First-principles data

AlGaIn2Sb3P in P1, No. 1 by HISS+SOC (remark: doubtful: it includes the strain energy of another functional's geometry) -> energy of mixing ΔE_mix (reference states: In2GaAlP4 and In2GaAlSb4, both in space group I-4) 29.31 meV per atom